First-principles data

Task: estimate the r2SCAN meta-GGA result for Mg4O16Te3W (No. 5) (-1% biaxial strain in the (001) plane) (remark: doubtful).
Answer: m_h* (harmonic average over directions) 6.915 m_0

Q: What does r2SCAN meta-GGA give for BiO7SbTe2 (No. 12) (remark: doubtful)?
A: The m_h* (harmonic average over directions) is 1.455 m_0.

Q: What does WC give for Cd3Ga3Si2SbO14 (P321)?
A: The m_h* (harmonic average over directions) is 2.855 m_0.

Q: What does GLLB-SC give for hexagonal delafossite CuO2Sc (-0.75% uniaxial strain along [0001]) (remark: doubtful)?
A: The m_h* (harmonic average over directions) is 5.010 m_0.

Task: estimate the TASK result for B2Ga2P3Sb (No. 160) (+4.5% biaxial strain in the (0001) plane, other dimensions held).
Answer: m_h* (harmonic average over directions) 0.188 m_0

Task: estimate the vdW-DF result for ordered In0.5Al0.5BN2 (No. 156).
Answer: m_h* (harmonic average over directions) 0.664 m_0

Q: What does r²SCAN+D3(BJ)-ATM give for C10H4Cl2N4Te4 (No. 14)?
A: The m_h* (harmonic average over directions) is 1.149 m_0.

Q: What does DFT (PBEsol) give for Al2PSb (Pmc21)?
A: The m_h* (harmonic average over directions) is 0.309 m_0.

Task: estimate the LAK result for BrClH4Hg2N2 (No. 25) (-1.2% biaxial strain in the (001) plane).
Answer: m_h* (harmonic average over directions) 0.860 m_0

Q: What does DFT (PBEsol) give for Cd4Te3Se (P-43m) (-0.8% biaxial strain in the (001) plane)?
A: The m_h* (harmonic average over directions) is 0.134 m_0, the E(ε) − E(0) is 0.622 meV/atom and the mean in-plane stress σ_∥ (positive = tensile) is -0.345 GPa.

Task: estimate the r2SCAN meta-GGA result for theta-alumina.
Answer: m_h* (harmonic average over directions) 4.023 m_0

Task: estimate the TM result for Mg6Se8Ti (No. 225).
Answer: m_h* (harmonic average over directions) 0.463 m_0